DFT results

Compound  Symmetry  Case  Functional  Disordering temperature by a learned potential's cluster expansion [K]  Share of antisites at 1000 K by a learned potential's cluster expansion [%]  Ordering energy by a learned potential's cluster expansion [meV per atom]
Li5AgHg3Sb4  P-43m  pair: Ag Hg  PET-MAD, in a cluster expansion on structures that the potential relaxed and DFT didn't  860  37  13